First-principles data

We ran r²SCAN on the 121Sb Mössbauer spectrum of La2SbO5F (P21/c) and found that its Sb Mössbauer isomer shift with respect to InSb is 7.91 mm/s, its Mössbauer quadrupole coupling of antimony is -2.81 mm/s, its V_zz at the Sb nucleus is 6.40 ×10²¹ V/m² and its EFG asymmetry (Sb) is 0.12.